[r²SCAN] BAl4N2P3 in I-4m2: calculated band gap = 0.00 eV